compound & space group & method & remark & formation enthalpy [eV/atom] \\
\hline
ordered TiSi$_{0.75}$Ge$_{0.25}$ & P2/m & r²SCAN & doubtful: it includes the strain energy of another functional's geometry & -0.50 \\